Within DFT (PBEsol), the point defect V_Si^{0} in BaSi (barium monosilicide) [Pnma, no. 62] (Si-rich limit, 32-atom supercell) is found to have a formation energy E_f of 1.69 eV.

The point defect Bi_Ge in SrSnGeO5 [C2/c, no. 15] (1/4 substitution) was studied in vdW-DF (remark: doubtful: it includes the strain energy of another functional's geometry), where its substitutional energy equals 3.48 eV.

Within DFT (PBEsol), BaAgCrTe3 [P2_1/m, no. 11] is found to have a calculated energy gap between occupied and unoccupied states of 0.108 eV.

The point defect Mg_Cd in Na2CdGe2S6 [Cc, no. 9] (1/4 substitution) was studied in hybrid DFT (HSE06), where its calculated width of the largest electronic gap close to EF equals 3.540 eV and its calculated energy gap between occupied and unoccupied states equals 3.540 eV.

Mg8Ga [I4/mmm, no. 139] was studied in hybrid DFT (HSE06), where its calculated bandgap energy equals 0.00 eV.

The (001) surface of Cd2SiO4 [Fddd] (14.8 Å film) was studied in r2SCAN+D3(BJ)-ATM, where its calculated bandgap energy equals 1.89 eV.

A sheet of HfSn3S4Se4 [Cm] (2 layers) was studied in DFT (LDA) (remark: doubtful), where its EA equals 6.06 eV.

Within r2SCAN+SOC, a neutral Mo vacancy (site 2 of 2) in TiMo2Si2C5 [R3m] (40-atom cell) is found to have an electronic density of states near the Fermi level (within about 0.4 eV) of 0.312 states/eV per atom.

Within DFT (PBEsol), the (1 0 0) surface plane of Rb4GaI5 [I4, no. 79] (5.6 Å thick film) is found to have a specific surface energy of 0.13 J/m^2.

The (11-20) surface plane of FeIr2Pd [R3m, no. 160] (4.0 Å thick film) was studied in DFT (r2SCAN), where its calculated bandgap energy equals 0.00 eV.

Within PET-OMat-S (machine-learned potential), the point defect Ag_Sn^{0} (site 1 of 2) in Ag2Sn3Se8 [C2/m, no. 12] (relative to the pure elements, supercell of 26 atoms) is found to have a formation energy E_f of 1.01 eV.

ordered Ge1.5Si1.5N4 [P3, no. 143] was studied in DFT (PBEsol), where its compression modulus equals 201 GPa.

Within DFT (r2SCAN), CoGaGe [P4/nmm, no. 129] is found to have an electronic density of states near the Fermi level (within about 0.2 eV) of 0.307 states/eV per atom, a spin polarisation near the Fermi level of 14.67 % and a maximum local spin moment of 0.703 μ_B.

A (001)-oriented film of Tm (thulium) (thickness ~8 Å, Zr replacing the outermost Tm atoms) was studied in LDA (VWN) (remark: doubtful: the run may have ended in a false, metastable or unconverged electronic or spin state), where its net magnetic moment μ equals 0.00 μB/atom.

Within DFT (r2SCAN), the (0001) surface plane of Ti2Mo5 [R-3m, no. 166] (19.1 Å thick film) is found to have a work function Φ of 3.95 eV.

Within hybrid DFT (HSE06), the point defect P_Si (site 3 of 5) in GeSi5 [Cc, no. 9] (1/60 substitution) is found to have a calculated energy gap between occupied and unoccupied states of 0.000 eV.